crystal	symmetry	case	method	remark	result
Rb–Hf pair (neutral atoms, isolated)	-	lowest electronic state found, head-on collision, by centre-of-mass energy	scalar-relativistic LDA	not checked against measurements; lacks spin-orbit coupling, which matters here	distance of closest approach (at 1 eV) 2.300 Å; distance of closest approach (at 3 eV) 2.063 Å; distance of closest approach (at 10 eV) 1.769 Å; distance of closest approach (at 30 eV) 1.489 Å; distance of closest approach (at 100 eV) 1.183 Å
Si vacancy (V_Si) near the interface of SiO₂ with the polar basal faces of 4H-SiC	-	5.8 Å into the 4H-SiC from interface 1, the Si face, (0001), of 4H-SiC against SiO2, at a site bonded to 4 C	HSE06	one site in one model; the defect moves or rebonds away from this site; this method missed its lab check	effective correlation energy U (charge +1) 0.63 eV; effective correlation energy U (charge 0) 0.49 eV; effective correlation energy U (charge -1) -0.14 eV
breakup of surface-bound SiClOCH(CH₃)₂ into surface-bound SiOCH(CH₃)₂ and Cl fragments on (021)-oriented, Si-terminated C49 TiSi₂ (crystal axes chosen so that a < c < b)	-	-	harmonic transition-state theory on rev-vdW-DF2	this method missed its lab check on barriers; the surface itself rearranges; the barrier may be too low, as DFT didn't follow the whole path	log10 of the forward rate constant in s⁻¹ (200 °C) 9.8; log10 of the forward rate constant in s⁻¹ (300 °C) 10.3; log10 of the forward rate constant in s⁻¹ (400 °C) 10.6; log10 of the backward rate constant in s⁻¹ (300 °C, per site at unit coverages) 4.8
tetragonal titanium trialuminide	I4/mmm	point defect V_Ti, D022 structure	r2SCAN + dilute-defect thermodynamics	not checked against measurements	effective formation energy at low temperature (stoichiometric crystal) 1.45 eV
reaction CuCl* → Cu* + Cl* on Al-terminated θ-CuAl2(001) precovered with 15.7 Al per nm²	-	1.46 nm² cell	r2SCAN+rVV10//rev-vdW-DF2	the same calculation in rev-vdW-DF2 missed its lab check on clean surfaces' barriers; the surface itself rearranges; an adsorbed state may be short-lived; it may split as it lands	activation barrier from the adsorbed reactant 0.01 eV
wurtzite-phase GaN(0001) layer between two chromium (110) contacts held at the same potential	-	8 cation planes thick, bcc Cr strained to fit the film, single domain	PBEsol on r2SCAN+rVV10 geometries	the same calculation in r2SCAN+rVV10 missed its lab check; an interface reacted; sensitive to spin; carriers spilled into the film in r2SCAN+rVV10, so barriers and fields reflect a pinned band edge, not the interface; includes any change in the interface's bonding	change in the electron barrier on polarization switching (pointing away from the electrode minus toward it) -1.42 eV
amorphous SiO₂ slab with 4.1 Si-bound CH₃ groups per nm² of surface	-	etch step (*O)3Si(CH3) + HCl(g) → (*O)3SiCl + CH4(g) (HCl replacing CH3), at the Si that starts bonded to O at 1.61, O at 1.64, O at 1.66 and C at 1.84 Å, whose 1.84 Å bond breaks, 1.45 nm² cell	RPBE//r2SCAN+rVV10	r2SCAN+rVV10 missed its lab check on barriers; may include the release of crowding strain; one patch of a glass that a learned potential made; one site of one small amorphous model	activation barrier (from the adsorbed state) 2.19 eV; transition-state energy (relative to the separated reactants) 2.16 eV; reverse barrier (from the adsorbed products) 3.02 eV
an adlayer of MoCp on Si-terminated tetragonal MoSi2(112)	-	1.24 nm² cell	optB88-vdW//rev-vdW-DF2	not checked against measurements	mean formation energy per adsorbate (0.8 per nm², against Mo(s), CH4(g) and H2(g)) 3.42 eV; mean formation energy per adsorbate (1.6 per nm², against Mo(s), CH4(g) and H2(g)) 3.42 eV; mean formation energy per adsorbate (2.4 per nm², against Mo(s), CH4(g) and H2(g)) 3.50 eV; mean formation energy per adsorbate (3.2 per nm², against Mo(s), CH4(g) and H2(g)) 3.54 eV; mean formation energy per adsorbate (4.0 per nm², against Mo(s), CH4(g) and H2(g)) 4.14 eV
TiN(001)/monoclinic HfO₂(010)/TiN(001) capacitor with excess oxygen (7.5 atoms/nm²)	-	Al on Hf's site (3.4 Å into the monoclinic HfO2(010) from the electrode's outer plane; nearest its centre are Al at 0.0 Å, O at 1.8 Å and O at 1.8 Å) in a stack	PBEsol on r2SCAN geometries	atoms' shifts narrowly missed their lab check; one small model of the interface	initial-state Ti 2p binding-energy shift caused by the defect (one atom 3.0 Å from the defect's centre) 0.02 eV; initial-state Hf 4f binding-energy shift caused by the defect (one atom 3.1 Å from the defect's centre, the lower in value of 2 sorts there) -0.06 eV; initial-state Hf 4f binding-energy shift caused by the defect (one atom 3.1 Å from the defect's centre, the higher in value of 2 sorts there) 0.10 eV; initial-state O 1s binding-energy shift caused by the defect (one atom 3.2 Å from the defect's centre) -0.32 eV; initial-state O 1s binding-energy shift caused by the defect (one atom 3.4 Å from the defect's centre, the lower in value of 2 sorts there) -0.43 eV; initial-state O 1s binding-energy shift caused by the defect (one atom 3.4 Å from the defect's centre, the higher in value of 2 sorts there) -0.01 eV
tetragonal vanadium trialuminide	I4/mmm	point defect v_V, D022 structure	r2SCAN + defect scattering theory	not checked against measurements; only the initial slope, as a whole at.% may add far less	residual resistivity in the dilute limit (averaged over directions) 131 μΩ cm per at.%; residual resistivity in the dilute limit (along a) 141 μΩ cm per at.%; residual resistivity in the dilute limit (along c) 113 μΩ cm per at.%
O_i in an a-ZrO₂ stack with TiN(001) electrodes on both sides	-	3.2 Å inside the electrode from interface 1, 8.6×10¹³ per cm²	r2SCAN	one site in one model	length of the O atom's shortest bond, to Ti 1.89 Å; Bader charge of the O atom -1.14 e
monoclinic HZO	Pc	(V_O–V_O) defect complex, polar orthorhombic phase, Hf and Zr in alternate (001) planes, charge -1, spin 1/2, on the O site with 2 Hf and 2 Zr at a mean 2.19 Å and the O site with 2 Hf and 2 Zr at a mean 2.19 Å, about C1 symmetry, nucleus: Hf with 5 O at 2.03 to 2.21 Å, 3.31 Å from the atom with the most spin	HSE06	hardly checked against measurements for such a metal; this charge is never the stable one; the isotropic part lacks core polarization	principal ¹⁷⁷Hf hyperfine value (smallest in size) 65.3 MHz; principal ¹⁷⁷Hf hyperfine value (middle in size) 67.1 MHz; principal ¹⁷⁷Hf hyperfine value (largest in size) 81.3 MHz
amorphous Al₂O₃ bearing 7.2 OH groups per square nanometer	-	O atom (bonded to H and Si, and to Al of the surface) of intact adsorbed SiMe3(OH), coverage 0.90 per nm²	HSE06 ΔSCF on r2SCAN+rVV10 geometries	its lab check passed, but had no case like this; one small patch, and a learned potential made the glass; the surface is metastable, as it has a lower form	core-level O 1s binding energy (from the vacuum level of the adsorbate-free surface, calibrated to one measured line) 539.05 eV; core-level O 1s binding-energy shift (relative to the substrate's own line) 3.06 eV
gas-phase reaction e + WClBr₂ → WBr₂ + Cl⁺ + 2e	-	-	B2GP-PLYP-D3(BJ)//ωB97X-D3(BJ)	not checked against measurements	thermochemical threshold energy at 0 K 17.39 eV
amorphous In-Ga-Zn oxide (In:Ga:Zn = 1:1:4)	-	Zn atom (neighbours O at 1.92, 1.95, 1.99 and 2.12 Å; nearest metal Ga at 2.87 Å; 2.28 Å from the defect) at an O vacancy holding one H (charge 0; as H on metal; the missing O was bonded to 4 Zn; nearest metals Zn at 1.5 Å, Zn at 2.3 Å, Zn at 2.9 Å, Zn at 3.1 Å and Zn at 3.2 Å)	LAK on r2SCAN geometries	not checked against measurements; a learned potential made the glass; it may ionize in a larger cell; the isotropic part lacks core polarization; this form is never the stable one in HSE06	isotropic ⁶⁷Zn hyperfine coupling 8.6 MHz; principal ⁶⁷Zn hyperfine value (smallest in size) 6.3 MHz; principal ⁶⁷Zn hyperfine value (middle in size) 6.9 MHz; principal ⁶⁷Zn hyperfine value (largest in size) 12.7 MHz
vacant S site in a free-standing single puckered layer of SnS	-	-	dielectric-dependent range-separated hybrid r2SCAN	-	most stable charge with Fermi level in mid gap 0.00 e; highest stable charge 2 e; lowest stable charge -2 e
cubic magnesia	Fm3̄m	(V_O–V_O) defect complex, in its lowest form at each charge	HSE06	not checked against measurements	lowest principal value of the elastic dipole (positive if it expands the crystal) (charge 0) 4.2 eV; middle principal value of the elastic dipole (positive if it expands the crystal) (charge 0) 4.2 eV; highest principal value of the elastic dipole (positive if it expands the crystal) (charge 0) 4.5 eV
CaCu5-type LaCu5	P6/mmm	-	PBEsol	not checked against measurements	ballistic conductance per area (across the (0001) plane) 0.909 ×10¹⁵ S/m²; ballistic conductance per area (across the (10-10) plane) 0.583 ×10¹⁵ S/m²; ballistic conductance per area (across the (11-20) plane) 0.592 ×10¹⁵ S/m²; ballistic conductance per area (across the (10-11) plane) 0.831 ×10¹⁵ S/m²; ballistic conductance per area (mean over all planes) 0.735 ×10¹⁵ S/m²
amorphous 2:1:2 indium-gallium-zinc oxide	-	O atom (bonded to 1 In and 2 Zn at 1.90 to 2.06 Å), defect-free, quenched sample 4	r2SCAN with semicore states	such values missed their lab check; a learned potential made the glass	quadrupole coupling C_Q of ¹⁷O 3.91 MHz
(001)-oriented SrRuO₃/P4mm-BaTiO₃/SrRuO₃ heterostructure with SrO-terminated electrodes under short-circuit boundary conditions	-	17 cation planes thick, ending in TiO2, at -2% biaxial strain, cubic perovskite SrRuO3 strained to fit the film, abrupt single-domain model, at the interface that the polarization points away from	r2SCAN+rVV10	not checked against measurements	areal density of contacts from the film's Ti to the electrode's Sr 26.5 per nm²; shortest length of contacts from the film's Ti to the electrode's Sr 3.37 Å; mean length of contacts from the film's Ti to the electrode's Sr 3.37 Å; areal density of contacts from the film's Ba to the electrode's Sr 6.6 per nm²; shortest length of contacts from the film's Ba to the electrode's Sr 3.96 Å; mean length of contacts from the film's Ba to the electrode's Sr 3.96 Å
amorphous 2:1:1 indium-gallium-zinc oxide	-	O atom (bonded to 2 In and 1 Zn; 3.57 Å from the defect) at interstitial H (charge -1; as H on metal; nearest metals Zn at 1.6 Å, In at 2.1 Å, Ga at 2.7 Å, Zn at 2.8 Å and In at 3.2 Å)	r2SCAN	not checked against measurements; a learned potential made the glass; usually not the lowest form at this charge; without the cell's charged background, about 0.2 eV higher per unit of positive charge; with the core hole its sign may differ	initial-state O 1s binding-energy shift (relative to its element's mean in the defect-free film) -0.43 eV; initial-state O 1s binding-energy shift (relative to the same atom without the defect) -0.28 eV
(100)-oriented orthorhombic HfO₂ on amorphous SiO₂	-	Hf atom (bonded to 7 O at 2.03 to 2.24 Å; 6.3 Å into the orthorhombic HfO2 from the interface) in a stack	r2SCAN ΔSCF on HSE06 geometries	atoms' shifts narrowly missed their lab check; one small model of the interface; the frozen core made Hf's shifts 21% too large in test molecules	core-level Hf 4f binding-energy shift (relative to the mean line inside the orthorhombic HfO2) 0.07 eV
a-InGaO (In:Ga = 1:1)	-	Ga atom (bonded to 4 O; 3.57 Å from the defect) at an O vacancy (charge +2; the missing O was bonded to 2 In and 1 Ga; nearest metals In at 2.1 Å, In at 2.7 Å, Ga at 3.0 Å, Ga at 3.1 Å and Ga at 3.2 Å)	LAK on r2SCAN geometries	such values missed their lab check; a learned potential made the glass; includes a lasting rearrangement of the glass	quadrupole coupling C_Q of ⁷¹Ga -16.5 MHz
electron-induced cleavage of a free PtCl(CO) molecule into neutral PtCl, the CO⁺ fragment ion and 2 outgoing electrons	-	-	ωB97M-V//ωB97X-D3(BJ)	not checked against measurements	thermochemical threshold energy at 0 K 16.65 eV
gaseous Cu(PF3)⁻	-	singlet, anion of: (trifluorophosphine)copper	ωB97X-D3(BJ)	-	zero-point energy 0.226 eV; lowest harmonic wavenumber 77 cm-1; highest harmonic wavenumber 803 cm-1
4H-silicon carbide	-	(Si_C–V_C) defect complex, 4H polytype, charge -1, spin 1/2, on the quasi-cubic site of C and the quasi-cubic site of C, about C1 symmetry, nucleus: Si with 3 C at 1.90 to 1.96 Å, 2.89 Å from the atom with the most spin	DD-PBE0 on HSE06 geometries	the isotropic part lacks core polarization	isotropic ²⁹Si hyperfine coupling a -283 MHz; axial ²⁹Si hyperfine coupling b (A∥ = a + 2b) -20.6 MHz
gaseous Ti(SiCl3)Cl3⁻	-	doublet, anion of: trichloro(trichlorosilyl)titanium	ωB97X-D3(BJ)	-	Ti-Si distance 2.559 Å; shortest Ti-Cl distance (center to ligand) 2.245 Å; longest Ti-Cl distance (center to ligand) 2.274 Å; smallest Cl-Ti-Cl angle 110 degrees; largest Cl-Ti-Cl angle 122 degrees; smallest Cl-Ti-Si angle 99 degrees
Σ = 33 (714) symmetric tilt boundary about the [112̄] axis in fcc Cu	-	-	RPBE	not checked against measurements	work of separation 2.06 J/m²
Nb(110) with its terrace covered by 0.8 Cl per nm²	-	etch step *NbO + *Cl → NbOCl(g) (the Nb is an adatom, and takes Cl from the terrace), 1.23 nm² cell	r2SCAN+rVV10	not checked against measurements; the saddle may be that of another motion	activation barrier 0.47 eV; reverse barrier (from an intermediate) 0.26 eV
gas-phase reaction InBr3 + HF → InFBr2 + HBr	-	-	PBE0-D3(BJ)//ωB97M-V	not checked against measurements; the saddle lies below the separated products; a lower saddle may have been missed; the barrier from the reactants' complex may be much higher	activation enthalpy at 298 K (one step, from separated reactants) 29.6 kJ/mol
non-polar orthorhombic HfO₂ (space group Pbcn) doped with 6.25 cat.% Si	-	clamped to the polar phase's (001) plane at -1% biaxial strain, in its own lowest orientation, one quasi-random Hf30Si2O64 cell	r2SCAN+rVV10	-	volume per cation site 35.78 Å³; mean in-plane stress (positive if tensile) 5.5 GPa
reaction Sc(N(CH3)2)2* + H* → Sc(N(CH3)2)* + HN(CH3)2* on Al/Sc-terminated Al3Sc(111)	-	-	r2SCAN+rVV10//rev-vdW-DF2	the same calculation in rev-vdW-DF2 missed its lab check; the saddle is only one stage's, and another may be higher; DFT didn't follow the whole path	activation barrier from the separately adsorbed reactants 1.37 eV